DFT results

oxygen vacancy (V_O) close to the interface between amorphous Al<sub>2</sub>O<sub>3</sub> and amorphous SiO<sub>2</sub>, 1.2 angstroms inside the Al<sub>2</sub>O<sub>3</sub> (amorphous) from interface 1 by HSE06 (remark: one site in one model; a metastable level; the glass itself may hold the carrier; the defect moves or rebonds away from this site; this method missed its lab check) -> ε(0/-1) − E<sub>VBM</sub>, a-Al<sub>2</sub>O<sub>3</sub> 5.19 eV, ε(-1/-2) − E<sub>VBM</sub>, a-Al<sub>2</sub>O<sub>3</sub> 4.93 eV